DFT results

- wolframite-type manganese molybdate, (010) slab: HSE06, as a correction to r2SCAN+rVV10 ionization potential from the HSE06 hybrid functional 6.11 eV, E_vac − E_CBM (HSE06, most stable face) 3.96 eV
- rhombohedral NaBiTe2 (space group R-3m), (10-14) slab: HSE06, as a correction to r2SCAN+rVV10 ionization potential from the HSE06 hybrid functional 5.18 eV, E_vac − E_CBM (HSE06, most stable face) 3.50 eV
- tetragonal Pb2BrClF2 (space group P4/nmm), (001) slab: HSE06, as a correction to r2SCAN+rVV10 ionization potential from the HSE06 hybrid functional 7.73 eV, HSE06 electron affinity 3.97 eV
- tetragonal AgCuAl2S4 (space group I-42m), (103) slab: HSE06, as a correction to r2SCAN+rVV10 ionization potential from the HSE06 hybrid functional 6.02 eV, E_vac − E_CBM (HSE06, most stable face) 3.41 eV
- rhombohedral GaAlSb2 (space group R3m), (11-20) slab: HSE06, as a correction to r2SCAN+rVV10 ionization potential from the HSE06 hybrid functional 4.95 eV, HSE06 electron affinity 3.74 eV
- ilmenite cadmium titanium oxide, (0001) slab: HSE06, as a correction to r2SCAN+rVV10 (remark: about 1.0 eV more on a face of like energy) ionization potential from the HSE06 hybrid functional 6.62 eV, HSE06 electron affinity 1.98 eV
- trigonal Mo2Te3Se (space group P3m1), (0001) slab: HSE06, as a correction to r2SCAN+rVV10 ionization potential from the HSE06 hybrid functional 4.53 eV, HSE06 electron affinity 3.77 eV
- KDyO2 (space group R-3m), (10-14) surface: HSE06, as a correction to r2SCAN+rVV10 (remark: 4f levels left out) ionization potential from the HSE06 hybrid functional 5.00 eV, E_vac − E_CBM (HSE06, most stable face) -0.52 eV
- orthorhombic CdGaON (space group Pca21), (010) slab: HSE06, as a correction to r2SCAN+rVV10 ionization potential from the HSE06 hybrid functional 5.51 eV, E_vac − E_CBM (HSE06, most stable face) 3.82 eV
- orthorhombic BaYCuS3 (space group Cmcm), (130) slab: HSE06, as a correction to r2SCAN+rVV10 ionization potential from the HSE06 hybrid functional 4.58 eV, E_vac − E_CBM (HSE06, most stable face) 2.49 eV
- trigonal Cs2SnAs2Se6 (space group P-3), (0001) slab: HSE06, as a correction to r2SCAN+rVV10 ionization potential from the HSE06 hybrid functional 4.02 eV, HSE06 electron affinity 3.04 eV
- rhombohedral ZnIn2SnO6 (space group R3), (11-20) slab: HSE06, as a correction to r2SCAN+rVV10 (remark: from the mean of two faces 0.4 eV apart; about 0.9 eV less on a face of like energy; a learned potential puts a cut that couldn't be used 0.26 J/m² lower) ionization potential from the HSE06 hybrid functional 8.60 eV, E_vac − E_CBM (HSE06, most stable face) 5.60 eV
- rhombohedral Sc6ReO12 (space group R-3), (0001) slab: HSE06, as a correction to r2SCAN+rVV10 ionization potential from the HSE06 hybrid functional 5.25 eV, E_vac − E_CBM (HSE06, most stable face) 3.67 eV
- Ag2CdGeTe3Se (space group Cm), (221) surface: HSE06, as a correction to r2SCAN+rVV10 ionization potential from the HSE06 hybrid functional 5.42 eV, E_vac − E_CBM (HSE06, most stable face) 4.69 eV
- orthorhombic Zn2BeO3 (space group Imm2), (100) slab: HSE06, as a correction to r2SCAN+rVV10 ionization potential from the HSE06 hybrid functional 6.90 eV, E_vac − E_CBM (HSE06, most stable face) 3.31 eV
- cubic HgCd3Se4 (space group P-43m), (100) slab: HSE06, as a correction to r2SCAN+rVV10 ionization potential from the HSE06 hybrid functional 5.89 eV, E_vac − E_CBM (HSE06, most stable face) 4.82 eV
- olivine-type cadmium orthogermanate, (100) slab: HSE06, as a correction to r2SCAN+rVV10 ionization potential from the HSE06 hybrid functional 6.88 eV, HSE06 electron affinity 4.06 eV
- TeSe2O6 (space group P21/c), (001) surface: HSE06, as a correction to r2SCAN+rVV10 (remark: the crystal distorts in a learned potential) ionization potential from the HSE06 hybrid functional 6.33 eV, HSE06 electron affinity 3.58 eV
- monoclinic LiGe3AsTe5 (space group Cm), (010) slab: HSE06, as a correction to r2SCAN+rVV10 (remark: a learned potential puts a cut that couldn't be used 0.17 J/m² lower) ionization potential from the HSE06 hybrid functional 4.81 eV, HSE06 electron affinity 4.35 eV
- tetragonal Ga2SnTe (space group I-42d), (110) slab: HSE06, as a correction to r2SCAN+rVV10 ionization potential from the HSE06 hybrid functional 4.68 eV, E_vac − E_CBM (HSE06, most stable face) 3.80 eV
- tetragonal Zn4TeSe2S (space group I-42m), (110) slab: HSE06, as a correction to r2SCAN+rVV10 ionization potential from the HSE06 hybrid functional 6.12 eV, HSE06 electron affinity 3.60 eV
- rhombohedral GeAs2Te4 (space group R-3m), (0001) slab: HSE06, as a correction to r2SCAN+rVV10 ionization potential from the HSE06 hybrid functional 4.44 eV, E_vac − E_CBM (HSE06, most stable face) 4.09 eV
- orthorhombic Li2C2 (lithium carbide) (space group Immm), (101) slab: HSE06, as a correction to r2SCAN+rVV10 ionization potential from the HSE06 hybrid functional 6.34 eV, HSE06 electron affinity 1.66 eV
- trigonal Mg2Al2Po5 (space group P-3m1), (0001) slab: HSE06, as a correction to r2SCAN+rVV10 ionization potential from the HSE06 hybrid functional 4.34 eV, HSE06 electron affinity 4.10 eV